* InSbSSe2 in P3m1, +3% shear strain between [11-20] and [1-100]: r2SCAN+D3(BJ) strain-induced change in total energy 1.385 meV per atom, shear stress τ 0.538 GPa
* In₂Al₅As₄Bi₃ in R3m, no. 160, +0.8% strain applied along the [11̄00] axis: DFT-HSE06 strain-induced change in total energy 0.331 meV per atom, tension-positive uniaxial stress 0.675 GPa
* ZnV₂O₆ (zinc metavanadate) in C2, no. 5, sheared by +5.4% between the [010] and [001] axes: DFT-PBEsol strain-induced change in total energy 3.820 meV per atom, shear stress τ 1.720 GPa
* Al₂In₅P₄As₃ in R3m, no. 160, +2.4% biaxial strain in (0001), no Poisson relaxation: GFN1-xTB (tight binding) strain-induced change in total energy 12.21 meV per atom, average in-plane normal stress (+ tensile, − compressive) 3.075 GPa
* Li₂SrSiTe₄ in I4̄2m, no. 121, biaxial ε_∥ = +2.4%, (001) plane: PBEsol+D3(BJ) strain-induced change in total energy 6.555 meV per atom, average in-plane normal stress (+ tensile, − compressive) 1.560 GPa
* MgCd2ZnSO3 in Pm, +1.6% uniaxial strain along [010]: DFT-r2SCAN strain-induced change in total energy 1.032 meV per atom, tension-positive uniaxial stress 1.311 GPa
* ordered In₀.₂₅Al₀.₇₅As in P4̄3m, no. 215, +0.8% strain applied along the [001] axis: GFN1-xTB (tight binding) strain-induced change in total energy 0.157 meV per atom, tension-positive uniaxial stress 0.284 GPa
* Zn₄BeS₅ in I4̄m2, no. 119, biaxial ε_∥ = -1.2%, (001) plane: DFT-r2SCAN strain-induced change in total energy 1.822 meV per atom, average in-plane normal stress (+ tensile, − compressive) -1.334 GPa
* ordered In₀.₅Al₀.₅P in P4̄m2, no. 115, biaxial ε_∥ = +2%, (001) plane: DFT-r2SCAN strain-induced change in total energy 6.315 meV per atom, average in-plane normal stress (+ tensile, − compressive) 2.175 GPa
* 3R-silver aluminate, -2.25% strain applied along the [11̄00] axis: PET-OMAD-S (machine-learned potential) strain-induced change in total energy 4.906 meV per atom, tension-positive uniaxial stress -6.381 GPa
* HgLiBr₃ in C2/m, no. 12, biaxial ε_∥ = +1%, (001) plane: rVV10 strain-induced change in total energy 0.463 meV per atom, average in-plane normal stress (+ tensile, − compressive) 0.250 GPa
* CsCl-type nickel monoaluminide, sheared by +4.5% between the [001] and [110] axes: EAM (force field) strain-induced change in total energy 8.749 meV per atom, shear stress τ 5.486 GPa